Simulation summary

Calculations on the reaction In-O-H* + Zr(NMe2)4 → In-O-Zr(NMe2)3* + HNMe2 (next cycle's ligand exchange; following O-H* + InMe3 → O-InMe2* + CH4 and then O-InMe2* + H2O → O-InMe(OH)* + CH4 and then O-InMe(OH)* + H2O → O-In(OH)2* + CH4; the grafted In is bonded to one O and one OH of the surface) on OH-terminated α-cristobalite SiO2(101) with 4.9 OH nm⁻² as single silanols (in-plane supercell area of 1.63 nm²) with r2SCAN+rVV10 (remark: the starting surface has a lower form) yield a ZPE(TS) − ZPE(adsorbed reactants) of -0.04 eV, a zero-point energy correction to the transition-state energy relative to the separated reactants of -0.05 eV, a ΔE_ZPE for reactant adsorption before reaction of 0.00 eV and a vibrational zero-point energy of the separated products relative to the separated reactants of 0.04 eV.